Compound; Space group; System; Functional; Result
ruthenium; -; -; GGA-PBEsol; c-axis resistivity scaling figure of merit (ρ0λ) 3.792 10⁻¹⁶ Ω m²
Pd3AuBiSn; P3m1; -; GGA-PBE; c-axis resistivity scaling figure of merit (ρ0λ) 11.84 10⁻¹⁶ Ω m²
Ti2Ag; I4/mmm; on the lattice of Zr2Ag; GGA-PBEsol; c-axis resistivity scaling figure of merit (ρ0λ) 14.91 10⁻¹⁶ Ω m²
VW2CN2; P3m1; on the lattice of NbW2CN2; GGA-PBEsol; c-axis resistivity scaling figure of merit (ρ0λ) 13.30 10⁻¹⁶ Ω m²
Au2SnBi; P-6m2; -; GGA-PBEsol; c-axis resistivity scaling figure of merit (ρ0λ) 12.79 10⁻¹⁶ Ω m²
TaMoN; P4/nmm; -; GGA-PBEsol; c-axis resistivity scaling figure of merit (ρ0λ) 69.23 10⁻¹⁶ Ω m²
divanadium nitride; P42/mnm; on the lattice of Ti2N; GGA-PBE; c-axis resistivity scaling figure of merit (ρ0λ) 9.790 10⁻¹⁶ Ω m²
NiAs-type CrSb; P63/mmc; spins alternating (0001) planes; GGA-PBEsol; "c-axis resistivity scaling figure of merit (ρ0λ) 40.41 10⁻¹⁶ Ω m²; ΔE vs. ferromagnetic start -123.3 meV per Cr atom"
NbMoSe4; P-6m2; -; PBE+D3(BJ); c-axis resistivity scaling figure of merit (ρ0λ) 177.4 10⁻¹⁶ Ω m²
CaNi2Ge2; I4/mmm; -; GGA-PBEsol; c-axis resistivity scaling figure of merit (ρ0λ) 11.09 10⁻¹⁶ Ω m²
YOs2Si2; I4/mmm; -; GGA-PBE; c-axis resistivity scaling figure of merit (ρ0λ) 9.120 10⁻¹⁶ Ω m²
CaCu2Ge2; I4/mmm; -; GGA-PBEsol; c-axis resistivity scaling figure of merit (ρ0λ) 9.337 10⁻¹⁶ Ω m²
NiCu2; I4/mmm; -; GGA-PBEsol; c-axis resistivity scaling figure of merit (ρ0λ) 8.410 10⁻¹⁶ Ω m²
hcp lutetium; -; at 6 GPa; GGA-PBEsol; c-axis resistivity scaling figure of merit (ρ0λ) 5.426 10⁻¹⁶ Ω m²
AlB2-type HfB2; P6/mmm; -; GGA-PBE; c-axis resistivity scaling figure of merit (ρ0λ) 23.06 10⁻¹⁶ Ω m²
Zr2TiC3; P-3m1; -; GGA-PBE; c-axis resistivity scaling figure of merit (ρ0λ) 25.25 10⁻¹⁶ Ω m²
NbSnS3Se; P3m1; -; PBE+D3(BJ); c-axis resistivity scaling figure of merit (ρ0λ) 69.37 10⁻¹⁶ Ω m²
NiMo2; P-3m1; -; GGA-PBEsol; c-axis resistivity scaling figure of merit (ρ0λ) 12.31 10⁻¹⁶ Ω m²
α-magnesium; -; -; GGA-PBEsol; c-axis resistivity scaling figure of merit (ρ0λ) 8.838 10⁻¹⁶ Ω m²
Ta2VN3; P-6; -; GGA-PBE; c-axis resistivity scaling figure of merit (ρ0λ) 34.63 10⁻¹⁶ Ω m²
NiAg2; I4/mmm; -; GGA-PBEsol; c-axis resistivity scaling figure of merit (ρ0λ) 11.06 10⁻¹⁶ Ω m²
CuAuSn; I4/mmm; -; GGA-PBE; c-axis resistivity scaling figure of merit (ρ0λ) 14.98 10⁻¹⁶ Ω m²
anti-CdI2-type tantalum hemicarbide; -; at 15 GPa; GGA-PBE; c-axis resistivity scaling figure of merit (ρ0λ) 19.49 10⁻¹⁶ Ω m²
hcp calcium; P63/mmc; started as hcp; GGA-PBEsol; "c-axis resistivity scaling figure of merit (ρ0λ) 15.86 10⁻¹⁶ Ω m²; ΔE vs. FCC -1.53 meV/atom"